DFT results

Formula & Space group & Case & Method & Remark & Result \\
\hline
beta-Si3N4 & P63/m & B on Si's site next to C on Si's site, net spin 2 μB at charge +1 and 1 μB at charge 0, in a metastable form at charge +1 & HSE06 & - & trap level E$_t$ − E$_v$ (+1/0) 0.33 eV; trap depth E$_c$ − E$_t$ (+1/0) 5.43 eV \\
monoclinic hafnia & - & F$_\text{O}$-Y$_\text{Hf}$ complex, most stable geometry for each charge state & DD-r2SCAN & not checked against measurements & trap level E$_t$ − E$_v$ (+1/0) 0.71 eV; pressure derivative of the (+1/0) level position above the valence-band maximum 4 meV/GPa; shift per unit pressure of the (+1/0) trap depth measured from the conduction band edge, E$_C$ − E$_T$ 4 meV/GPa \\